We ran rSCAN on N substituting for C (site 3 of 7) in 21R-SiC (R3m) (14.3% N) and found that its theoretical largest energy gap near the Fermi level is 1.430 eV and its theoretical energy separation between the highest filled and lowest empty states is 0.000 eV. In experiments on undoped SiC (21R, R3m), the band gap is 2.86 eV (exciton energy gap, at 4.2 or 6 K).